- Ba2MnHfO6 (Fm-3m), for T = 600 K: r2SCAN+U κ_lat 5.1 W/(m·K), monoisotopic lattice thermal conductivity 5.1 W/(m·K), κph with boundary scattering for 100 nm grains 3.6 W/(m·K), lattice thermal diffusivity (D_lat) 1.7 mm²/s, constant-volume heat capacity 2.99 MJ/(m³ K), Cv-weighted anharmonic phonon linewidth as % of frequency 3.1